Calculated properties

formula & symmetry & case & theory & remark & result \\
\hline
clean ($\bar{1}$11) face of ZrO$_2$ in the monoclinic phase & - & C atom (bonded to H, N and C; one of 2 alike) of intact adsorbed pyridine, surface coverage 0.75 nm⁻² & r²SCAN+rVV10 & - & internuclear distance of the carbon-hydrogen bond 1.09 Å; internuclear distance of the carbon-nitrogen bond 1.34 Å; r(C-C) 1.39 Å; height relative to the topmost heavy atom of the surface before adsorption 1.7 Å \\
dimethylamine adsorbed on an adsorbate-free Cu(111) surface & - & adsorbed as the whole molecule, 1.14 per square nanometre & vdW-DF2 & the same calculation in r2SCAN+rVV10 missed its lab check & adsorption energy (negative if bound) -0.66 eV \\
(2×1)-reconstructed Si$_{0.5}$Ge$_{0.5}$(100) surface with each dimer atom terminated by one hydrogen atom & - & etch step H2O2(g) → H2O (near the surface, with no covalent bond to it) + O (on the site's neighbour Si and a further Ge), with the surface's Si-Ge parted (the first reaction of H2O2 near the Si-Si back bond of (*Ge)(*GeH)(*Si)SiH), at a site with one Si that starts bonded to Si at 2.36, Si at 2.36, Si at 2.39 and Ge at 2.41 Å, 1.22 nm² cell & transition-state theory on HSE06-D3(BJ)//r²SCAN+rVV10 with a ωB97M-V cluster correction & r2SCAN+rVV10 missed its lab check on barriers; another bond may react more easily; one random arrangement of the alloy & log₁₀ of the barrier-crossing rate (s⁻¹ per free site) from the gas phase at 25 °C and 1 Torr -14.9; log₁₀ of the barrier-crossing rate (s⁻¹ per free site) from the gas phase at 250 °C and 1 Torr -7.3; log₁₀ of the barrier-crossing rate (s⁻¹ per free site) from the gas phase at 600 °C and 1 Torr -3.0; base-10 logarithm of the first-order rate constant in s⁻¹ for reaction of the adsorbed reactant at 25 °C -9.1; base-10 logarithm of the first-order rate constant in s⁻¹ for reaction of the adsorbed reactant at 250 °C 0.2; base-10 logarithm of the first-order rate constant in s⁻¹ for reaction of the adsorbed reactant at 600 °C 5.2 \\
Si$_3$Ge:Ga (P-4m2, 4.17% of Si sites, [Ga] = 1.5×10²¹ cm⁻³) & - & ordered alloy, periodic array of neutral dopants, site beside 2 Si and 2 Ge, at the undoped r2SCAN lattice, site symmetry mm2, no spin-orbit coupling & r2SCAN & not checked against measurements; another form is close in energy, and other methods may prefer it & doping-induced valence band edge shift (aligned at the host cores) 0.202 eV; Bloch spectral weight of the VB edge 94 %; Ga share of the VB edge 6.7 %; shift of the conduction band minimum on doping, referenced to the host atomic cores 0.111 eV; spectral weight P$_{Km}$(k) of the conduction band edge state 98 %; CBM weight on Ga 2.7 % \\
gas-phase dissociative ionization e⁻ + Cu(CNMe) → Cu⁺ + CNMe + 2 e⁻ & - & CNMe: methyl isocyanide & r²SCAN-D4//ωB97X-D3(BJ) & not checked against measurements & thermodynamic energy threshold E$_{thr}$ at 0 K 9.41 eV \\
single Sn interstitial in amorphous sp² BN & - & defect charge +1, E$_F$ at mid-gap, mean over cells (lowest-energy site in each) & r2SCAN & not checked against measurements; the glass is a bond-switching model; the glass settled further in some cells; charge or spin leaves the guest in some cells & insertion energy relative to bulk Sn 0.92 eV; solution energy referenced to the isolated Sn atom -2.21 eV \\
bare anatase TiO2(101) & - & 1.55 nm² cell & r²SCAN+rVV10 & - & highest occupied state of the slab relative to the vacuum level -7.83 eV; absolute conduction band edge energy of the slab (vacuum scale) -4.99 eV \\
Si(001)-2×1 with H background coverage around the reaction site and one C surface atom at the nearest like site not bonded to that site & - & reaction SiHCl3(g) → SiHCl2* + Cl* (dissociative adsorption) at the two atoms of one dimer (bare Si and bare Si), surface supercell of 2.36 nm² & RPBE//r²SCAN+rVV10 & not checked against measurements & E$_{ads}$ before reaction (negative = bound) 0.27 eV; E$_{rxn}$ (product vs. separated reactants) -1.59 eV \\
the reaction cyclo[C(CO)CHCHCHCH]* → cyclo[CCHCHCHCH]* + CO* on Rh(211) & - & - & RPBE//rev-vdW-DF2 & - & activation barrier relative to the adsorbed reactant 0.76 eV; transition-state energy relative to the gas-phase reactant -1.25 eV \\
polar orthorhombic (Pca21) Hf0.5Zr0.5O2 with S on 3.12% of the anion sites & - & stress-free, one quasi-random Hf16Zr16O62S2 cell, uniform polarization reversal through the tetragonal structure & PBEsol & not checked against measurements; the tetragonal structure is distorted & ferroelectric switching barrier 84.6 meV per formula unit; energy offset of the reversed-polarization state from the starting state, without dopant migration 1.1 meV per formula unit; ½ΔP on switching, c-axis component 60.3 μC cm⁻² \\
bare Ru(0001) & - & reaction HfCp(NMe2)3 → C11H22HfN3* + H* (by C-H scission; HfCp(NMe2)3 = (cyclopentadienyl)tris(dimethylamido)hafnium) at a full inhibitor layer of butylphosphonic acid (bound by BuPO3H2 → PC4H10O3* + ½ H2; 5.7 per nm²), 1.57 nm² cell, gas at 10 Pa & transition-state theory on rev-vdW-DF2//r²SCAN+rVV10 & not checked against measurements; a surface atom is drawn up, over an unknown barrier; from a constrained structure, not a true saddle; the final products' energy is unknown; the reference layer relaxed to a lower form; with estimated vibrations & log10 of the site-normalised net rate (s⁻¹) at 150 °C, parallel reactions not considered -101.6; log10 of the site-normalised net rate (s⁻¹) at 250 °C, parallel reactions not considered -83.5; log10 of the site-normalised net rate (s⁻¹) at 350 °C, parallel reactions not considered -71.2 \\
amorphous HfO$_2$ with 6.7 OH/nm² & - & reaction O-H* + Ru(tmm)(CO)3 → O-Ru(CO)3(tmm·H)* (Ru(tmm)(CO)3 = tricarbonyl(trimethylenemethane)ruthenium) at a full inhibitor layer of butylphosphonic acid (bound by BuPO3H2 + OH* → PC4H10O3* + H2O; 3.3 per nm²), less one molecule per cell,, 1.19 nm² supercell, gas pressure 10 Pa & transition-state theory on HSE06-D3(BJ)//r²SCAN+rVV10 & not checked against measurements; a product has no bond to the surface, and might desorb; from a constrained structure, not a true saddle; one patch of a glass that a learned potential made; the product can fall back, so it assumes a further step that takes 1 s; the true top may be higher; with estimated vibrations & log10 of the site-normalised net rate (s⁻¹) at 150 °C, parallel reactions not considered -9.6; log10 of the site-normalised net rate (s⁻¹) at 250 °C, parallel reactions not considered -10.5; log10 of the site-normalised net rate (s⁻¹) at 350 °C, parallel reactions not considered -11.2 \\
ordered Hf$_{0.5}$Zr$_{0.5}$O$_2$ & Pc & iron at the hafnium position (FeHf), polar orthorhombic phase, Hf and Zr in alternate (001) planes, charge +2, spin 2, about C1 symmetry, nucleus: O with 1 Fe at 1.88 Å, 1 Hf at 2.16 Å and 1 Zr at 2.33 Å, 1.88 Å from the atom with the most spin & PBEsol on HSE06 geometries & a lower, rearranged state exists; the ground state is unsure; the sign means little, as η is near 1 & ¹⁷O NQCC 5.10 MHz \\
cobalt (Co) & P6$_3$/mmc & cleavage fracture on a (0001) plane decorated with Mg_Co substitutional defects, 4.78 Mg atoms/nm² (1 per 4 primitive surface cells), charge-neutral supercell, cleaved between atomic layers 1.98 Å apart & PBEsol & this method missed its lab check & relaxed ΔW$_{sep}$ per Mg atom (bulk-to-surface E$_{seg}$, negative if embrittling) -1.53 eV; relative shift of the relaxed separation work from the pure-crystal value -23.1 % \\
adsorbed CH$_2$C on silicon-terminated MoSi$_2$(10$\bar{1}$1) (hexagonal polymorph) & - & - & rev-vdW-DF2 & this method missed its lab check & formation energy with CH$_4$(g) and H$_2$(g) as reference states 1.91 eV \\
digenite (Cu$_9$S$_5$) & - & r2SCAN lattice parameters and atomic positions & LAK + Boltzmann transport with a constant relaxation time & the same calculation in r2SCAN missed its lab check on Hall coefficients for a constant mean free path; so anisotropic that a polycrystal's value can lie far from the mean & ordinary R$_H$ at 295 K (H ∥ a, low-field limit, negative if electron-like) 8.86 ×10⁻¹⁰ m³/C; ordinary part of the weak-field Hall coefficient at 295 K for H//c (R$_H$ < 0 if electron-like) 11.1 ×10⁻¹⁰ m³/C; directionally averaged low-field Hall coefficient R$_0$ at T = 295 K 9.62 ×10⁻¹⁰ m³/C \\
amorphous InGaZnO$_4$ with a low mass density of 5.24 g cm⁻³ & - & In atom (bonded to 5 O at 2.05 to 2.22 Å), pristine structure from quench run 6 & HSE06 on r²SCAN geometries & such values missed their lab check, which had only other elements; a learned potential made the glass & nuclear quadrupole interaction constant C_Q(¹¹⁵In) 163 MHz \\
amorphous In-Ga-Zn oxide (In:Ga:Zn = 4:1:1) & - & O atom (bonded to 3 In and 1 Zn; 2.59 Å from the defect) at an O vacancy holding one H (charge -1; as H on metal; the missing O was bonded to 3 In and 1 Ga; nearest metals In at 2.2 Å, In at 2.2 Å, Ga at 2.6 Å, In at 2.9 Å and In at 3.0 Å) & r2SCAN & such values missed their lab check; a learned potential made the glass; metals trap two of the electrons, and in HSE06 such forms are almost never as stable as charge +1; includes a lasting rearrangement of the glass & ¹⁷O C_Q 3.31 MHz; quadrupole asymmetry parameter η 0.29 \\
Ga$_2$O$_3$ in the amorphous phase & - & Ga atom (bonded to 6 O; 3.98 Å from the defect) at interstitial H (charge -1; as H on metal; nearest metals Ga at 1.6 Å, Ga at 2.8 Å, Ga at 2.9 Å, Ga at 3.0 Å and Ga at 3.2 Å) & LAK on r²SCAN geometries & such values missed their lab check; a learned potential made the glass; usually not the lowest form at this charge & ⁷¹Ga quadrupole coupling constant (C_Q) -23.1 MHz \\
α-cristobalite SiO2(101) with 4.9 single silanols per nm² & - & band of the Si-O stretch of OH bonded to Si (mixed with the motion of the slab's own bonds; 2 modes per cell) at the reacting site after the step O-MoCl4* + H2O → O-MoCl3(OH)* + HCl (earlier: MoCl5 binds at O-H and loses Cl as HCl), 1.6 nm² cell & r²SCAN+rVV10 & such values missed their lab check in r2SCAN+rVV10; the product may have lower forms & harmonic wave number of the lowest-energy mode in the band 899 cm-1; harmonic vibrational frequency of the band's highest mode 919 cm-1 \\
α-germanium monotelluride & - & niobium at the germanium position (NbGe) & r²SCAN+rVV10 with HSE06 band edges & this method missed its lab check & lowest value of q among the stable charge states 0.00 e \\
WN & Pm-3m & Al on W's site, rich limits set by the pure elements or spontaneous vacancies, ignoring other compounds & RPBE on r²SCAN geometries & not checked against measurements & dissolution energy of Al from bulk Al (W-rich) 0.68 eV; dissolution energy of Al from bulk Al (N-rich) 0.21 eV \\
SiF adsorbed on Si-terminated t-WSi$_2$(112) & - & - & rev-vdW-DF2 & the surface itself rearranges & net Bader charge of the adsorbate -0.10 e; work function shift on adsorption at 1 adsorbate per 1.24 nm² 0.17 eV; highest adsorbate normal-mode frequency (harmonic approximation) 816 cm-1 \\
pristine Ir(111) & - & N atom (in N2; bonded to N, and to Ir of the surface) of reacted N2O (split into N2 (on Ir) and O (on Ir)), surface coverage 0.98 nm⁻² & RPBE ΔSCF on r²SCAN+rVV10 geometries & other products may be lower & BE(N 1s) relative to the Fermi edge with single-line experimental calibration 400.43 eV \\
silicon-I & - & substitutional gallium impurity next to a substitutional platinum impurity (GaSi–PtSi), total spin moment of 0 μB in the +1 charge state and 1 μB in the 0 charge state & HSE06 & from an extrapolated curve; such barriers missed their lab check, and real ones can be far lower & classical electron capture barrier at charge +1 from the configuration coordinate diagram 0.64 eV; classical barrier for hole capture at charge state 0 (configuration-coordinate diagram) 0.22 eV \\
(0001) surface of β-Si$_3$N$_4$ bearing 6.0 NH$_2$ and 6.0 NH per square nanometer & - & band of the skeletal bend at N bonded to two C and Hf (mixed with the skeletal bend at Hf bonded to five N; 3 modes per cell) at the reacting site after the step N-H* + Hf(NEtMe)4 → N-Hf(NEtMe)3* + HNEtMe, simulation cell of 1.5 nm² & r²SCAN+rVV10 & such values missed their lab check in r2SCAN+rVV10; the product may have lower forms & intensity-weighted mean harmonic frequency 432 cm-1; harmonic frequency of the deuterated isotopologue (D replacing H) 380 cm-1 \\
Si$_2$N$_2$O glass & - & reaction Si-O + H2O → Si-OH + H-O of one molecule with one Si-O bond, for one representative 1.61 Å Si–O bond, attacked Si coordinated by 3 O and 1 N, leaving O by 2 Si, Si–O–Si angle 122° & PBE0-D3(BJ) on r²SCAN+rVV10 geometries & a learned potential made the glass; the attacked bond doesn't fully break & calculated E$_g$(Γ) at the transition state 5.94 eV; calculated E$_g$ (supercell, Γ, product state) 5.99 eV \\
OH-terminated disordered RuO$_2$ layer on Ru(0001) at 3.8 OH/nm², modelling native ruthenium oxide & - & inhibitor layer of aniline (bound by aniline + OH* → C6H6N* + H2O), supercell area of 1.57 nm² & RPBE//r²SCAN+rVV10 & r2SCAN+rVV10 missed its lab check on layers' densities and losses; its electronic state is in doubt; one patch of a glass that a learned potential made; sensitive to the site & θ$_{sat}$, until sites run out or further molecules gain over 0.6 eV less than the first 2.5 molecules per nm² \\
Ti adatom at the S surface of suspended single-layer Janus 2H-MoSSe & - & - & r²SCAN+rVV10 & such values missed their lab check & trap level E$_t$ − E$_v$ (+1/+2) 0.21 eV; trap depth E$_c$ − E$_t$ (+1/+2) 1.46 eV; vacuum-referenced (+2/+1) charge transition level -5.67 eV; trap level E$_t$ − E$_v$ (0/+1) 0.67 eV; trap depth E$_c$ − E$_t$ (0/+1) 0.99 eV; vacuum-referenced (+1/0) charge transition level -5.21 eV \\
zinc-blende GaP & F-43m & Y on Ga's site, neutral & PBEsol & from a small supercell, whose images affect the defect strongly & isotropic on-site force constant of Y 10.8 eV/Å² \\
hydrogenated amorphous silicon carbonitride (SiCN:H) with 39% H (modelled as Si36N22C28H54) & - & reaction Si-CH3 + HF → Si-F + CH4 of one molecule with one Si-CH3 bond, at one 1.86 Å bond picked for a low transition state, with the attacked Si bonded to 2 N and 2 C, and the leaving C to 3 H and 1 Si at angles of 110°, 111° and 112° to the bond, at the transition state & r²SCAN+rVV10 & the glass is a bond-switching model & Bader charge on Si at the site of attack 2.98 e; q$_{Bader}$(leaving C) -0.68 e; net Bader charge on the reacting molecule's F -0.80 e; QTAIM charge of the transferred H atom 0.38 e \\
HfB12 & Fm-3m & r2SCAN structure & r2SCAN & - & mean Fermi velocity v$_F$ 12.1 ×10⁵ m/s \\